DFT results

Task: estimate the DFT-PBEsol result for RhSn2 in Fm-3m, #225.
Answer: bulk modulus B0 115 GPa

Task: estimate the PET-OMAD-S (machine-learned potential) result for GaSiGe2C3N in Pm, #6.
Answer: bulk modulus B0 186 GPa

Q: What does DFT-r2SCAN give for Cs2BaCd2S4 in C2/m, #12?
A: The bulk modulus B0 is 23 GPa.

Q: What does DFT-r2SCAN give for CsFeI2Br in C2/m, #12?
A: The bulk modulus B0 is 8 GPa.